Simulation summary

According to HSE06 ΔSCF on r²SCAN+rVV10 geometries, a Si atom (in C3H9Si; bonded to 3 C, and to O of the surface) of the adsorbed product of the step O-H* + SiMe3(NMe2) → O-SiMe3* + HNMe2 on a-HfO₂ functionalized with OH at 6.7 groups/nm² (at a coverage of 0.84/nm²) (remark: not checked against measurements; one small patch, and a learned potential made the glass; the product may have lower forms) has a Si 2p3/2 CLS (reference: Si bonded to N and 3 C in SiMe3(NMe2) vapor) of -0.71 eV.
At the r²SCAN ΔSCF level, a Zn atom (neighbours O at 1.97, 1.99 and 2.02 Å; H at 1.63 Å; nearest metal Zn at 2.77 Å; 1.63 Å from the defect) at interstitial H (charge -1; as H on metal; nearest metals Zn at 1.6 Å, Zn at 1.7 Å, In at 2.3 Å, Ga at 3.3 Å and Zn at 3.5 Å) in low-density non-crystalline InGaZnO₄ (mass density 5.53 g/cm³) (remark: not checked against measurements; a learned potential made the glass; usually not the lowest form at this charge; without the cell's charged background, about 0.2 eV higher per unit of positive charge) shows a Zn 2p XPS binding energy shift vs. the mean over Zn atoms in the defect-free film of 0.09 eV.
At the LC-ωPBE-D3(BJ)/SMD//B3LYP-D4 level, the SiF₃-OSiH₃ + 2 HF reaction (aqueous, Si-O cleavage, SiO₂ cluster model) (3 additional explicit water molecules, 1 M preassociated etchant, associative pathway) (remark: this method missed its lab check) shows a reactant-complex free energy at 25 °C, referenced to the free reactants of 26.5 kJ/mol, a ΔG‡(TS1) vs. separated reactants (Si–F formation + H transfer, 25 °C) of 31.2 kJ/mol, a ΔG of the first intermediate (adduct) vs. separated reactants at 25 °C of 12.8 kJ/mol, a ΔG(TS2) vs. separated reactants (Si–F formation, 2 H transfers, 25 °C) of 31.7 kJ/mol, a relative free energy at 25 °C of the adduct formed as the second intermediate, with the sum of the isolated reactants set to zero of -5.5 kJ/mol and a Gibbs energy of the third activated complex (breaking of the Si-O bond and transfer of H) minus that of the separated reactants at 25 °C of 18.6 kJ/mol.
According to scalar-relativistic ωB97M-V, a neutral Br atom interacting with a neutral Zr atom in vacuum (lowest unrestricted SCF solution located) (remark: unlike r2SCAN's) has a net number of unpaired spins at a separation of 0.45 Å of 1 and a net number of unpaired spins at a separation of 1.4 Å of 1.